| crystal | space group | case | functional | result |
|---|---|---|---|---|
| Ti6Si2BC | C2/m | - | TM | DOS near E$_{F}$ (about ±0.2 eV) 0.649 states/eV per atom |
| monoclinic Bi$_{3}$SbS$_{3}$ | P2$_{1}$/m, monoclinic | -1% biaxial strain in the (100) plane | hybrid DFT (HSE06) | calculated direct band gap 1.131 eV |
| monoclinic Ru$_{2}$Ni$_{6}$Si$_{3}$Ge | Pm, monoclinic | - | DFT (LDA) | DOS near E$_{F}$ (about ±0.4 eV) 0.614 states/eV per atom |
| trigonal Hf$_{6}$AlGaN | P3m1, trigonal | on the lattice of Hf6InGaN | DFT (r2SCAN) | DOS near E$_{F}$ (about ±0.2 eV) 0.817 states/eV per atom |